When CdB2PbO6 (R-3) (+1.2% biaxial strain in the (10-10) plane) is calculated with M06-SX, the theoretical direct gap Eg,dir is 3.812 eV. When CoIn (Pm-3m) is calculated with LDA, the density of states within about 0.2 eV of the Fermi energy is 0.766 states/eV per atom, the average Fermi velocity is 2.880 10⁵ m/s, the spin polarization ratio near the Fermi energy is 20.69 % and the maximum spin magnetic moment on a single atom is 0.183 μ_B. We ran PBEsol on K₃Ag₂AuCl₆ (C2/m, No. 12) and found that its lattice parameter a is 8.350 Å, its lattice parameter b is 14.38 Å, its cell parameter along the c axis is 7.885 Å, its ρ is 2.771 g/cm3, its mean distance to the closest neighbouring atom is 2.488 Å and its angle between the a and c axes of the conventional cell is 110.0 deg. We ran optB86b-vdW on CrRu₂Si (R-3m, No. 166) (remark: doubtful: it includes the strain energy of another functional's geometry) and found that its E_form is -0.4 eV atom⁻¹. When Ba₂Zn₃ (R-3m, No. 166) is calculated with MACE-MPA-0 (machine-learned potential), the E_form is -0.1 eV atom⁻¹. We ran LDA on AgCuZnPbSe₄ (I-4, No. 82) and found that its lowest zone-centre optic mode frequency (negative when imaginary) is 45.17 cm-1. We ran r²SCAN on LaSbO₄ (C2/c, No. 15) (at the lattice parameters of LaBiO₄) and found that its mean distance to the closest neighbouring atom is 2.030 Å and its average of the 6 shortest interatomic distances from the Sb site is 2.086 Å. We ran r²SCAN on CuAuSn (I4/mmm) (+3% uniaxial strain along [110]) and found that its mean transverse normal strain is -0.979 %. We ran r²SCAN on TiCrC (P4/nmm) and found that its V/N is 11 A^3/atom. We ran GAM on CdAuSn (F-43m) and found that its V/N is 26 A^3/atom. When YIr (P63/mmc) (on the lattice of LaIr) is calculated with HSE06, the average Fermi velocity is 3.380 10⁵ m/s. We ran revTPSS on MoNi (Pmma, No. 51) (remark: doubtful) and found that its average Fermi velocity is 3.248 10⁵ m/s. When LaPdZn₂Al (Imm2, No. 44) is calculated with PBEsol, the V/N is 19 A^3/atom. When NaTlSSe (I2₁2₁2₁, No. 24) is calculated with HSE06, the theoretical electronic band gap is 1.8 eV. When Cd₃InAlS₆ (R3m, No. 160) is calculated with rVV10 (remark: without LO-TO splitting), the maximum zone-center phonon frequency (no LO-TO splitting) is 357 cm-1. We ran MACE-MPA-0 (machine-learned potential) on HfVW (P3m1, No. 156) and found that its lowest zone-centre optic mode frequency (negative when imaginary) is 112.4 cm-1. When Nb₂V₃Fe (R-3m, No. 166) is calculated with r²SCAN (remark: without LO-TO splitting), the maximum zone-center phonon frequency (no LO-TO splitting) is 408 cm-1. When BiSbS₂Te (P2/m, No. 10) is calculated with rVV10, the ρ is 6.007 g/cm3, the mean distance to the closest neighbouring atom is 2.838 Å, the lattice parameter a is 7.236 Å, the lattice parameter b is 4.177 Å, the cell parameter along the c axis is 9.855 Å and the angle between the a and c axes of the conventional cell is 104.1 deg. We ran HSE06 on MgCdPt₂In₂ (P-4m2, No. 115) (biaxial ε∥ = -2%, (001) plane) (remark: doubtful) and found that its strain energy per atom is 1.142 meV atom⁻¹. We ran SG4 on Na₂LiTaSSe₃ (Cm, No. 8) and found that its electron band mass is 1.76 mₑ. We ran LDA on ZnGa₂Se₄ (P-42m, No. 111) and found that its lowest zone-centre optic mode frequency (negative when imaginary) is 73.77 cm-1. When wurtzite BeSe is calculated with r²SCAN+rVV10, the theoretical electronic band gap is 3.6 eV. Measurements on BeSe (F-43m) find a band gap of 4.0 eV. We ran PBEsol on Ta₄WRu₃ (I4/mmm, No. 139) and found that its C33 is 403.3 GPa, its C44 is 102.0 GPa, its VRH Poisson's ratio is 0.345, its longitudinal wave speed cL in a polycrystal is 4.980 km s⁻¹, its polycrystalline shear wave velocity is 2.424 km s⁻¹ and its elastic Debye temperature θD is 323.7 K. We ran PBEsol on MnTlSn (I4mm, No. 107) and found that its V/N is 22 A^3/atom. When ordered MoSe₀.₅Te₁.₅ (Pm, No. 6) is calculated with r²SCAN+D3(BJ), the lattice parameter a is 6.299 Å, the lattice parameter b is 3.411 Å, the cell parameter along the c axis is 6.959 Å, the ρ is 7.261 g/cm3, the mean distance to the closest neighbouring atom is 2.640 Å and the angle between the a and c axes of the conventional cell is 90.85 deg. We ran GAM on Be₂CdZnO₄ (P3m1, No. 156) and found that its V/N is 11 A^3/atom. We ran PBEsol on NbW3 (P42/mmc) and found that its lowest zone-centre optic mode frequency (negative when imaginary) is 102.2 cm-1, its ρab (phonon-limited, 300 K) is 28.13 μΩ cm, its 300 K lattice-scattering resistivity along c is 27.59 μΩ cm, its electron-phonon mass enhancement parameter λ is 0.485 and its mean free path le of conduction electrons at 300 K is 5.112 nm. When PdHgF₆ (R-3, No. 148) (at the lattice parameters of NiHgF₆) is calculated with PBEsol+U, the theoretical electronic band gap is 1.7 eV. We ran PET-OMat-S (machine-learned potential) on MnAlIn (Imma, No. 74) (remark: not the ground state) and found that its V/N is 18 A^3/atom. We ran HSE06+D3(BJ) on Tl3InH4S4 (P1) and found that its E_form is -0.2 eV atom⁻¹. We ran r²SCAN+D3(BJ) on InScGaAl₂N₅ (Cm, No. 8) and found that its E_form is -1.2 eV atom⁻¹. When ZrNb₃C₃ (R3m, No. 160) is calculated with HSE12s, the theoretical electronic band gap is 0.0 eV.